DFT results

At the LAK level, Hf2Rh2Zn in Immm shows a computed band gap of 0.00 eV.